Crystal; Symmetry; System; Method; Result
orthorhombic In3Ga2P4As; Imm2, no. 44; -; DFT (PBEsol); frequency of the lowest Γ-point optical mode (negative values denote imaginary frequencies) 49.96 cm-1
WMo3S4Se4; P3m1; P substituting for Se (site 4 of 4), 8.33% P; PBE+D3(BJ); "lattice parameter along the a axis 3.213 angstrom; cell length c 24.56 angstrom; average distance from the impurity site to the 3 nearest atoms 2.414 angstrom; volume change per atom -1.013 %"